Computed values

substitutional Cu on the Mo site in amorphous Mo2C, averaged over sites
functional: RPBE on r2SCAN geometries
remark: not checked against measurements; a learned potential made the glass; some hops end in hardly any well; sites were chosen for an easy hop of the host's atom
E_m (hop into adjacent Mo vacancy): 0.41 eV
ΔQ relative to Mo self-diffusion (ΔE_m − E_b, vacancy mechanism, E_b > 0 for attraction): -0.70 eV

SiHCl3 + H2O2 → SiCl3OOH + H2 (gas-phase protonolysis)
functional: r2SCAN-D4//ωB97X-D3(BJ)
remark: the same calculation in ωB97M-V missed its lab check on activation energies
enthalpy of the singlet transition state relative to the separated reactants at 298 K: 112.8 kJ mol⁻¹

amorphous multicomponent oxide with In, Ga and Zn cations in a mole ratio of 1:1:2, Zn atom (bonded to 4 O; 3.13 Å from the defect) at interstitial H (charge +1; as a hydroxyl; nearest metals Zn at 2.2 Å, Zn at 2.4 Å, Zn at 2.5 Å, Ga at 2.5 Å and In at 2.7 Å)
functional: DFT (r2SCAN)
remark: such values missed their lab check; a learned potential made the glass
⁶⁷Zn quadrupolar coupling constant C_Q: 19.6 MHz
η_Q: 0.19

Ta in No. 229, Ca replacing Ta at the peak of the γ-surface path for a 1/2[1-11] displacement on (110)
functional: PBEsol on r2SCAN geometries
remark: not checked against measurements
E_seg at the site nearest the fault plane, negative for binding: -0.567 eV

the gas-phase reaction Zr(NMe2)3(iPr-amd) → Zr(NMe2)3 + iPr-amd, iPr-amd: N,N'-diisopropylacetamidinato
functional: a collision-limit estimate on ωB97M-V//PBE0-D3(BJ)
remark: not checked against measurements
upper-bound log10 k(p→∞) at 200 °C, with k in s⁻¹: -29.7
upper-bound log10 k(p→∞) at 300 °C, with k in s⁻¹: -20.8
upper-bound log10 k(p→∞) at 400 °C, with k in s⁻¹: -14.6

amorphous HfAl2O5, reaction Al-O + H2O → Al-OH + H-O of one molecule with one Al-O bond, at one 1.96 Å bond picked as typical, with the attacked Al bonded to 6 O, and the leaving O to 4 Al at angles of 92°, 102° and 166° to the bond, in the product
functional: r2SCAN+rVV10
remark: a learned potential made the glass; other bonds change too; the molecule falls apart with no barrier
separation between the Al under attack and the departing O: 2.97 Å
Al–O_mol distance at the attacked Al: 1.97 Å
d(O_molecule–H_transferred): 1.34 Å
distance between the leaving O and the transferred H: 1.01 Å

alpha-Ge, substitutional P paired with substitutional As, lowest-energy configuration for each charge state
functional: DFT (r2SCAN)
minimum principal component of the elastic dipole tensor for q = 0 (positive = expansive): -2.5 eV
middle principal value of the elastic dipole tensor P_ij at q = 0 (positive = expands the crystal): -2.5 eV
largest principal value of the elastic dipole tensor in charge state 0 (positive for lattice expansion): 7.1 eV

amorphous Si2N2O, reaction Si-N + NH3 → Si-NH2 + H-N of one molecule with one Si-N bond, at one 1.69 Å bond picked as typical, with the attacked Si bonded to 1 O and 3 N, and the leaving N to 3 Si at angles of 90° and 156° to the bond
functional: transition-state theory on r2SCAN+rVV10
remark: not checked against measurements; a learned potential made the glass; rough, as the saddle's unstable mode wasn't resolved; the attacked bond doesn't fully break; a higher saddle may lie on the way; no tunnelling or back reaction
log10 prefactor (s⁻¹, incl. ZPE term, 25 °C): 14.5
log10 of the first-order rate constant in s⁻¹ at 400 °C for a molecule adjacent to the bond: 2.2
log₁₀ of the pseudo-first-order rate constant per bond in s⁻¹, in equilibrium with gas at 1 bar and 400 °C: -14.1
log10 prefactor (s⁻¹, incl. ZPE term, 400 °C): 13.5
log10 of the first-order rate constant in s⁻¹ at 900 °C for a molecule adjacent to the bond: 6.7
log₁₀ of the pseudo-first-order rate constant per bond in s⁻¹, in equilibrium with gas at 1 bar and 900 °C: -6.1